Calculated properties

- Pd4Si (space group No. 65): PBEsol (remark: without LO-TO splitting) highest zone-center phonon 366 cm-1
- BaAg2Te2 (space group No. 139): PET-OMAD-S (machine-learned potential) elastic constant C44 11.49 GPa, Poisson's ratio (Hill average) 0.337, longitudinal speed of sound in a polycrystal 3.038 km/s, transverse speed of sound in a polycrystal 1.508 km/s, elastic Debye temperature 165.9 K